Simulation summary

- Na3Ni4O8 (P1): PBE+U (remark: the magnetic order is undecided) magnetic moment per atom 0.20 μB per atom
- TmBi2O4Cl (P4/mmm, #123): r2SCAN+rVV10 (remark: 4f moments left out) magnetic moment per atom 0.00 μB per atom